We ran r2SCAN on orthorhombic Sr2Pt5Zn5 (Pmmm) and found that its Sr 4d PDOS at E_F (states/eV/Sr atom) is 0.38, its Pt 5d PDOS at E_F (states/eV/Pt atom) is 0.20 and its Zn 3d PDOS at E_F (states/eV/Zn atom) is 0.010.

When ScNi2Ir (P4/mmm) is calculated with r2SCAN, the Sc 3d PDOS at E_F (states/eV/Sc atom) is 0.36, the Ni 3d PDOS at E_F (states/eV/Ni atom) is 0.59 and the Ir 5d PDOS at E_F (states/eV/Ir atom) is 0.77.